HSE06+SOC gives negative charge carriers (e⁻) in hexagonal CuLa₃SiS₇ [P6₃] a Seebeck coefficient S at T = 900 K and doping concentration 1e+18 cm⁻³ of -638 μV K⁻¹, a Seebeck coefficient S at T = 900 K and doping concentration 1e+19 cm⁻³ of -440 μV K⁻¹, a Seebeck coefficient S at T = 900 K and doping concentration 1e+20 cm⁻³ of -242 μV K⁻¹ and a Seebeck coefficient S at T = 900 K and doping concentration 1e+21 cm⁻³ of -51 μV K⁻¹.
HSE06+SOC predicts that negative charge carriers (e⁻) in monoclinic Pd₄Zr₂HfAs₄ [Pm] has a Seebeck coefficient S at T = 900 K and doping concentration 1e+18 cm⁻³ of 2 μV K⁻¹, a Seebeck coefficient S at T = 900 K and doping concentration 1e+19 cm⁻³ of 1 μV K⁻¹, a Seebeck coefficient S at T = 900 K and doping concentration 1e+20 cm⁻³ of -4 μV K⁻¹ and a Seebeck coefficient S at T = 900 K and doping concentration 1e+21 cm⁻³ of -33 μV K⁻¹.